{"formula": "zinc-blende aluminum phosphide", "sg": "No. 216", "experiment": "Debye temperature = 687 K (300 K)", "xc": "PBEsol", "aggregate compressional wave velocity V_P [km/s]": 7.933, "polycrystalline transverse sound velocity [km/s]": 4.419, "elastic Debye temperature θ_D [K]": 535.9}
{"formula": "ordered SrTe0.25S0.75", "sg": "No. 221", "xc": "PBEsol", "aggregate compressional wave velocity V_P [km/s]": 4.613, "polycrystalline transverse sound velocity [km/s]": 2.713, "elastic Debye temperature θ_D [K]": 290.4}
{"formula": "Sn3Si5", "sg": "P-43m", "xc": "GFN1-xTB (tight binding)", "aggregate compressional wave velocity V_P [km/s]": 5.150, "polycrystalline transverse sound velocity [km/s]": 2.522, "elastic Debye temperature θ_D [K]": 286.2}
{"formula": "epsilon-iron monosilicide", "experiment": "Debye temperature = 494 K (ε, powder, 300 to 850 K, from temperature dependence of Mössbauer absorption area, Mössbauer f-factor)", "xc": "PBEsol", "aggregate compressional wave velocity V_P [km/s]": 8.253, "polycrystalline transverse sound velocity [km/s]": 4.839, "elastic Debye temperature θ_D [K]": 725.0}
{"formula": "CsCl-type TaMo", "xc": "PBEsol", "aggregate compressional wave velocity V_P [km/s]": 5.107, "polycrystalline transverse sound velocity [km/s]": 2.514, "elastic Debye temperature θ_D [K]": 331.3}
{"formula": "face-centered cubic aluminum", "case": "pressurized to 6 GPa", "experiment": "Al (Fm-3m) at ambient pressure: longitudinal speed of sound = 6.4 km/s (isotropic material), Debye temperature = 428 K (referred to 0 K); Al (fcc, Fm-3m) at ambient pressure: transverse speed of sound = 3100 m/s (293 K)", "xc": "PET-OMAD-S (machine-learned potential)", "aggregate compressional wave velocity V_P [km/s]": 7.682, "polycrystalline transverse sound velocity [km/s]": 4.021, "elastic Debye temperature θ_D [K]": 541.2}
{"formula": "zinc-blende ZnTe", "case": "+3% axial strain in the [111] direction", "experiment": "unstrained ZnTe (F-43m): longitudinal speed of sound = 3.8 km/s (298 K), Debye temperature = 219.3 K (calorimetric, extrapolated to 0 K)", "xc": "PBEsol", "aggregate compressional wave velocity V_P [km/s]": 3.746, "polycrystalline transverse sound velocity [km/s]": 2.058, "elastic Debye temperature θ_D [K]": 223.8}
{"formula": "Ta2MoCN2", "sg": "No. 38", "xc": "PBEsol", "aggregate compressional wave velocity V_P [km/s]": 6.813, "polycrystalline transverse sound velocity [km/s]": 3.881, "elastic Debye temperature θ_D [K]": 574.4}